{"formula": "diamond (carbon)", "case": "P_C defect", "xc": "HSE06", "remark": "this method missed its lab check on levels", "PL FWHM (300 K, hole capture, initial charge 0) [eV]": 0.24}
{"formula": "amorphous In-Ga-Zn oxide (In:Ga:Zn = 1:1:4)", "case": "O atom (bonded to 1 In, 1 Ga and 1 Zn; to 1 In, 1 Ga and 2 Zn without the defect; 1.99 Å from the defect) at interstitial H (charge -1; as a hydroxyl; nearest metals Zn at 2.5 Å, In at 2.5 Å, Zn at 2.6 Å, Zn at 2.6 Å and In at 2.7 Å)", "xc": "r2SCAN", "remark": "not checked against measurements; a learned potential made the glass; it may ionize in a larger cell; metals trap two of the electrons, and in HSE06 such forms are almost never as stable as charge +1; includes a lasting rearrangement of the glass; without the cell's charged background, about 0.2 eV higher per unit of positive charge; with the core hole its sign may differ", "O 1s XPS binding energy shift (initial-state approximation) referenced to the mean of all O sites in the defect-free film [eV]": 0.21, "O 1s binding energy shift in the initial-state approximation, relative to the same atom without the defect [eV]": 0.24}
{"formula": "aqueous oxidation of the Si-Si bond of SiH-Si under the dimer of a nine-atom cage cut from Si(100) and capped with H (a cluster model of silicon) by HO2⁻", "case": "reactants plus 3 explicit H2O, etchant conc. 1 M, multistep oxidative route", "xc": "B3LYP-D4/C-PCM", "remark": "this method missed its lab check", "increase in Gibbs energy at 25 °C across the pair of points setting the barrier in ωB97M-V [kJ/mol]": 50.5}
{"formula": "SiBrCl3 adsorbed on Si-terminated C54-TiSi2(111)", "xc": "RPBE//rev-vdW-DF2", "remark": "the same calculation in rev-vdW-DF2 missed its lab check", "chemisorption or physisorption energy (negative if bound) [eV]": 0.23, "formation energy referenced to gas-phase HCl, SiH4, HBr and H2 [eV]": -2.48}
{"formula": "reaction MoO2(acac)2* → MoO2(CH3C(O)CHC(CH2)O)(acac)* + H* on Mo(321)", "case": "acac: acetylacetonate", "xc": "RPBE//rev-vdW-DF2", "remark": "this method puts whole depositions too far uphill", "ΔEr (each adsorbed species calculated separately) [eV]": -0.97}
{"formula": "H⁻ + TaHCl⁺ ion-pair channel of gas-phase TaH2Cl under electron impact", "xc": "ωB97M-V//ωB97X-D3(BJ)", "remark": "not checked against measurements", "reaction threshold energy from thermochemistry at 0 K [eV]": 9.95}
{"formula": "one W atom on free-standing monolayer 1H-WSe2 with one W vacancy", "case": "as adsorbed, incident from above", "xc": "r2SCAN+rVV10", "remark": "this method missed its lab check", "signed height from the midplane of the layer, positive above [angstrom]": 0.00}
{"formula": "layered hexagonal phase of GaN with an yttrium cation fraction of 33.3%, constrained to stay flat", "case": "epitaxially strained to the (0001) plane of the wurtzite phase at -1% biaxial strain, single Ga32Y16N48 SQS", "xc": "r2SCAN+rVV10", "remark": "the same calculation in HSE06 missed its lab check", "calculated band gap (counting any defect levels) [eV]": 1.86}
{"formula": "Si0.5Ge0.5(100)-(2×1) with the dangling bond of every dimer atom saturated by one H", "case": "F atom (bonded to Si of the surface; one of 2 alike) of reacted F2 (split into 2 × F (on Si)), coverage 0.82 × 10¹⁴ cm⁻²", "xc": "r2SCAN+rVV10", "remark": "one random arrangement of the alloy; other products may be lower", "F–Si(surf) bond length [angstrom]": 1.60, "Δz above the uppermost heavy atom of the adsorbate-free surface [angstrom]": 1.3}
{"formula": "insertion RhCl(PF3)2(g) + SiF2(g) → Rh(SiClF2)(PF3)2(g)", "xc": "r2SCAN-D4//ωB97X-D3(BJ)", "remark": "the same calculation in ωB97M-V missed its lab check on transition metals' reaction enthalpies; the bond is only partly broken in the product", "ΔH_rxn at 298 K [kJ/mol]": -228.2}
{"formula": "bare (0001) surface of α-Al2O3", "case": "ordered monolayer of the thiol C6H6S (R-SH → RS* + H*, R = phenyl, H* on a surface anion), packing density 5.11 molecules/nm², 2 per supercell", "xc": "rev-vdW-DF2", "remark": "not checked against measurements", "energy of reaction per attached molecule starting from the unfunctionalised substrate and the gas (negative if downhill) [eV]": -1.51, "grafting energy per unit area from the vapour onto the ungrafted surface (negative = favourable) [eV/nm²]": -7.7}
{"formula": "isolated Ru adatom at the A-type step (square microfacet) of Pt(111)", "xc": "transition-state theory on RPBE with PBEsol's prefactor", "remark": "the same calculation in r2SCAN+rVV10 missed its lab check on barriers; the adatom is metastable, as it's lower once it enters or rearranges the surface; the prefactor is assumed, and may be tenfold off", "push-out rate per path for descending the step at 25 °C [s⁻¹]": 7.9e+09, "push-out rate per path for descending the step at 100 °C [s⁻¹]": 2.6e+10, "push-out rate per path for descending the step at 250 °C [s⁻¹]": 1e+11}